At the r2SCAN+rVV10 level, (Be, H) co-doped rutile TiO$_2$ (1 Ti-site Be and 2 interstitial H in 16 f.u.) (most stable ordering identified (P1), optimized at zero stress, undistorted rutile axes labeled so that a ≤ b) (remark: not checked against measurements; the rutile cell is partly reconstructed; the rutile cell can't hold a distortion that may lower it; the cell is polar, so this may be a frozen ferroelectric's response; undoped rutile TiO2 comes out much too soft; includes local shifts around the defects) shows a P$_{ion}$ (formal charges) of 14.8 μC cm⁻².
According to r2SCAN+rVV10, a free-standing (011) slab of monoclinic (P21/c) ZrO$_2$ with 8 cation layers (1x2 slab supercell without adsorbates) (remark: the same calculation in HSE06 missed its lab check; the k-mesh can miss a band edge) has an ionization energy from the bulk VBM averaged over both surfaces of 6.29 eV.
At the DFT-PBEsol level, the band of the antisymmetric Si-Cl stretch of Cl bonded to Si (one mode per cell) at the reacting site before the step O-SiHCl2* + H2O → O-SiHCl(OH)* + HCl (earlier: SiHCl3 binds at O-H and loses Cl as HCl) on amorphous SiO2 with 4.1 OH per nm² (1.5 nm² cell) (remark: not checked against measurements; one small patch, and a learned potential made the glass; less sure, as it couples to atoms that were held; rough, from few k-points) shows a per-cell infrared absorption intensity summed over x and y in the surface plane of 69 km/mol.
According to DFT (r2SCAN), substitutional H on an O site (H_O) in low-density amorphous InGaZnO$_4$ (4.75 g/cm³) (site-averaged) (remark: a learned potential made the glass; not checked against measurements; the RPA puts such levels lower in energy; some of its traps are shallow in r2SCAN, and may ionise in a larger cell) has an E$_c$ − ε(+1/-1) of -0.53 eV and a +1/-1 defect level depth below the conduction band edge (positive = below E$_C$), after any hop to a lower-energy site in each charge state of -0.65 eV.
According to LDA on r2SCAN+rVV10 geometries, an unsupported 8-cation-layer (011) slab cleaved from ferroelectric o-Hf$_{0.5}$Zr$_{0.5}$O$_2$ (Pca21) (polar axis c, Hf and Zr in alternate planes, at -3% biaxial strain, with 1 × (OH⁻ added on the positive face and H⁺ added on the negative face) per 35 Å² cell) (remark: not checked against measurements) has a surface energy σ (mean of both faces, relative to the equally strained crystal and free H2O at 0 K) of 1.24 J/m^2, an energy relative to the bulk monoclinic (P21/c) phase without strain and free H2O at 0 K of 414.9 meV per cation and a relative energy of the identically strained bulk counterpart (unstrained monoclinic P21/c bulk taken as zero) of 75.0 meV per cation.
According to hybrid DFT (HSE06), interstitial H in amorphous In-Ga-Zn oxide (In:Ga:Zn = 10:1:1) (177-atom sample no. 4, Fermi level at the conduction band minimum, against ½H2) (remark: a learned potential made the glass; the activation energy is too high, to judge by measurements) has an E$_f$ + E$_m$ (lowest formation energy, long-range migration barrier), q = +1 of -0.13 eV.
At the ωB97M-V//PBE0-D3(BJ) level, the gas-phase reaction IrCl3 + NH3 → IrCl2(NH2) + HCl (remark: not checked against measurements; unsure, as CCSD(T) disagrees) shows a ΔH_298K for the reaction of -6.6 kJ/mol, a ΔG$_{rxn}$ at 298 K and 1 bar of 0.0 kJ/mol, a ΔG$_{rxn}$ at 500 K and 1 bar of 4 kJ/mol and a ΔG$_{rxn}$ at 700 K and 1 bar of 7 kJ/mol.
According to r2SCAN+rVV10//rev-vdW-DF2, the reaction cyclo[CCHCHCHCHCHCHCH]* → CHCHCHCHCCHCHCH* on Al-terminated θ-CuAl2(001) (remark: the same calculation in rev-vdW-DF2 missed its lab check; the surface itself rearranges) has an energy barrier for the surface reaction from the adsorbed initial state of 1.24 eV.
According to r2SCAN on r2SCAN+rVV10 geometries, a Mo atom (in F5Mo; bonded to 5 F, and to Si and Ni of the surface) of reacted MoF6 (split into F4Mo (on Ni and Si) and 2 × F (on Si)) on clean (010)-oriented NiSi surface (Pnma convention, b shorter than a and c) (adsorption density 0.89 nm⁻²) (remark: the thin slab distorts; the surface is metastable, as it has a lower form; other products may be lower) has a Q$_{Bader}$ of Mo (ground state) of 1.93 e, a Mo Bader charge (core-hole state, incl. hole charge) of 1.53 e and a Bader electrons gained by the adsorbate upon core-hole creation (overestimates the charge transfer) of 1.28.
According to hybrid DFT (HSE06), orthorhombic Pca21 HfO$_2$ in which Y atoms clustered next to one another take 12.5% of the metal sites and 3.12% of the O atoms are removed to balance the charge (no applied stress or strain, modeled with a Hf$_{28}$Y$_4$O$_{62}$ cell) (remark: not checked against measurements) has an average high-frequency dielectric constant ε$_∞$ of 4.29.
At the hybrid DFT (HSE06) level, O vacancy with added F near the amorphous SiO$_2$/amorphous InGaZnO$_4$ interface (1.3 Å from interface 1 on the amorphous InGaZnO$_4$ side) (remark: one site in one model; a lower structure may be missing; not checked against measurements) shows a ΔE$_{pass}$ relative to F$_2$ molecules, E$_F$ at mid-gap of a-InGaZnO$_4$ (negative = exothermic) of -2.99 eV and an energy change on passivation from HF, evolving 1/2 H$_2$, with the Fermi level at midgap of amorphous InGaZnO$_4$ (exothermic < 0) of -0.09 eV.
At the transition-state theory on optB88-vdW//r2SCAN+rVV10 (no better than guessing on published processes) level, the initial uptake of bis(tert-butylimido)bis(dimethylamido)molybdenum after the inhibitor aniline (100 Pa; a layer with a one-molecule gap in each cell wherever it stays) on bare TiN(100) surface versus an amorphous Al$_2$O$_3$ surface with 7.2 OH per nm² (10 Pa precursor partial pressure) (remark: r2SCAN+rVV10 missed its lab check on sticking probabilities; first steps on ideal surfaces, not a film's selectivity; one patch of a glass that a learned potential made; the slab has a lower form; this approach missed its lab check on selectivity; uptake on TiN(100) is rough) shows a log₁₀ of the uptake-rate ratio of TiN(100) to Al$_2$O$_3$ at 150 °C of -22.9.
According to PBE0-D3(BJ)//ωB97X-D3(BJ), the gas-phase dissociative electron attachment e⁻ + ReO2Me → Re(O)Me⁻ + O (remark: not checked against measurements; a ground state's spin is unsure) has a thermochemical threshold at 0 K of 5.71 eV.
According to ωB97M-V/SMD//B3LYP-D4, the first intermediate in the aqueous cleavage of the Ge-O bond of GeF3-OGe(OH)3 (a cluster model of GeO2) by H2O2 (keeping its O-O bond) (3 further explicit waters, etchant at 1 mol/L, associative path; at this point: adduct) has a Wiberg bond order (WBO) of the germanium–oxygen bond to the leaving group of 0.77, a central Ge atomic charge (IAO) of 1.90 e and a leaving O atom charge (IAO) of -0.93 e.
According to HSE06-D3//r2SCAN+rVV10, octafluorocyclobutane adsorbed on hydroxylated monoclinic HfO2(-111), with 2.3 terminal OH and 2.3 bridging OH per nm² (coverage 0.76 per nm², intact) (remark: not checked against measurements) has an adsorption energy, negative when adsorption is favourable of -0.46 eV.
At the a collision-limit estimate on ωB97M-V//PBE0-D3(BJ) level, the gas-phase reaction BMe(NMe2)2 → B(NMe2)2 + Me (remark: not checked against measurements) shows an upper-bound log10 k(p→∞) at 200 °C, with k in s⁻¹ of -28.7, an upper-bound log10 k(p→∞) at 300 °C, with k in s⁻¹ of -20.4 and an upper-bound log10 k(p→∞) at 400 °C, with k in s⁻¹ of -14.6.